At the r2SCAN level, CaCu₄P₂ [R-3m] shows a formation energy from the elements of -0.48 eV per atom. At the PBE level, Zr₄CrSi₃ [I4/mcm] shows a computed electronic band gap of 0.00 eV. At the r2SCAN level, La₃Pd₂Sn₃ [Cmcm] shows a volumetric mass density of 7.69 g/cm³, a ΔE vs. competing phases of 9 meV atom⁻¹, a cohesive energy E_c of 4.68 eV per atom and an electronic density of states at the Fermi level N(E_F) of 0.39 per eV per atom. At the PBE level, Cs4HfTe4 [P-43m] shows a formation energy from the elements of -1.03 eV per atom. At the r2SCAN level, Hf₂Co₃Si₄ [Cmce] shows a formation energy from the elements of -0.69 eV per atom. At the PBE level, Ni₅SnTe₂ [I4/mmm] shows a volume per atom of 17.9 Å³ per atom. According to rev-vdW-DF2, InSbSe₃ [R3m] has a net magnetization of 0.00 Bohr magnetons per atom. According to an optimally tuned hybrid (PBE-based, from PBEsol's permittivity), Tb2S3 [R-3c] (permittivity: PBEsol) (remark: 4f levels left out) has a computed energy difference ΔE_g between the smallest direct and fundamental band gaps using the optimally tuned (OT) hybrid of 0.26 eV, a tuned SR EXX fraction of 34.1 % and a Wannier spread Ω of the orbital used for tuning of 2.17 Å². At the r2SCAN level, K₂BaCrAs₂ [C2/m] shows a volume per atom of 32.4 Å³ per atom. According to r²SCAN+rVV10, Pb₂InIBr₄ [I4/mcm] has a volume per atom of 32.2 Å³ per atom. At the PBEsol level, TiOF₂ [P3₁21] shows a formation energy from the elements of -3.32 eV per atom. At the r2SCAN level, Ni₈Sn [I4/mmm] shows a net magnetization of 0.47 Bohr magnetons per atom. At the r2SCAN level, LaPdSb [P6₃/mmc] (non-spin-polarized) shows a B_0 of 85 GPa. According to r2SCAN, CoIrGe₂ [P2₁/m] has a G of 74 GPa and an E-modulus of 193 GPa. According to r2SCAN, Nb2Ru [I4/mmm] has a volume per atom of 16.5 Å³ per atom. According to G0W0 from r²SCAN, IrTeCl [C2/m] (start: r²SCAN) has a minimum over k of E_c(k) − E_v(k) in r2SCAN-based G0W0 of 1.69 eV and a smallest vertical gap minus band gap by single-shot GW on r2SCAN orbitals of 0.04 eV. According to r2SCAN, ZnRu2Se4S [Pca21] has a G of 79 GPa and an E-modulus of 195 GPa. At the r²SCAN+U level, AgNiF₆ [P-1] shows a computed electronic band gap of 0.50 eV. According to r2SCAN, Sr3BeSiP4 [C2] has a volumetric mass density of 3.34 g/cm³ and a cohesive energy E_c of 4.04 eV per atom. Experiment gives BaSnF4 (P4/nmm) a density of 5.15 g/cm³ (tetragonal, X-ray density). According to HSE06+D3, tetragonal BaSnF₄ has a computed min. direct gap of 4.50 eV, a volumetric mass density of 5.46 g/cm³ and a ΔE vs. competing phases of -20 meV atom⁻¹. At the HSE06 level, Cs₃Rb₃Au₂(N₃)₄ [P2/m] shows a computed min. direct gap of 2.25 eV. At the r²SCAN+rVV10 level, VO(PO4) [P4/n] shows a G of 49 GPa and an E-modulus of 111 GPa. At the a fit to the RPA's screening (on r²SCAN's bands) level, SrAu₂ThO₄ [C2/m] shows a screening wave vector of 1.31 Å⁻¹. At the r2SCAN level, C14 Ti₂Ni₃Si shows a largest local moment of 0.57 μB and an absolute spin polarisation at the Fermi level of 42 %. At the r2SCAN level, TlCu₂GaSe₄ [I-4] shows a volumetric mass density of 6.28 g/cm³, a ΔE vs. competing phases of 22 meV atom⁻¹, a cohesive energy E_c of 3.28 eV per atom and an electronic density of states at the Fermi level N(E_F) of 0.01 per eV per atom. At the r²SCAN+U level, NiF₃ [R-3] shows a formation energy from the elements of -1.85 eV per atom. At the r2SCAN level, U₂OsC₂ [I4/mmm] shows an energy released on reaction with ice of 2.88 eV per molecule. At the r2SCAN level, ordered Zr₀.₈₇₅Ti₀.₁₂₅ [P-6m2] shows a net magnetization of 0.00 Bohr magnetons per atom. At the r²SCAN+U+rVV10 level, Tl₂MnI₄ [Cmmm] shows a net magnetization of 0.00 Bohr magnetons per atom. According to PBE, Hf₂CS MAX phase has a net magnetization of 0.00 Bohr magnetons per atom. At the r²SCAN+U level, NaMn₂O₄ [Pnma] shows a volumetric mass density of 4.61 g/cm³ and a ΔE vs. competing phases of -19 meV atom⁻¹. According to r2SCAN, Sr3Mn2Sb2Te2 [R-3m] has a volume per atom of 32.4 Å³ per atom.